1. Ta2Nb2Mn (I4/mmm), (001) slab, t_film = 8.1 Å: r2SCAN surface energy γ 2.9 J/m^2
2. IrCo3Ni2 (P3m1), (11-20) surface, 7.7 Å film: LDA (remark: doubtful: it includes the strain energy of another functional's geometry) surface energy γ 2.9 J/m^2
3. SrCd2Ge2 (I4/mmm), (100) surface, 8.9 Å film: PBEsol surface energy γ 0.8 J/m^2
4. V2AlN (R-3m), (11-20) slab, t_film = 4.3 Å: PET-OMat-S (machine-learned potential) surface energy γ 2.1 J/m^2
5. Mg2PtSn (P6_3/mmc), (11-20) slab, t_film = 11.5 Å: rMS-RPBEl (remark: doubtful: it includes the strain energy of another functional's geometry) surface energy γ 0.9 J/m^2
6. HfRh2Al5 (I4/mmm), (100) slab, t_film = 8.1 Å: PBEsol surface energy γ 2.0 J/m^2
7. TlFeBr3 (Pnma), (010) surface, 5.7 Å film: HISS (remark: doubtful: it includes the strain energy of another functional's geometry) surface energy γ 0.3 J/m^2
8. Pb2SSe (I41/amd), (101) surface, 10.7 Å film: PET-OMat-S (machine-learned potential) surface energy γ 0.2 J/m^2